Calculated properties

With PBE, we obtain for Ca4PBiO in I4mm (+1% biaxial strain in the (100) plane) an average volume per atom of 25.1 Å³ per atom.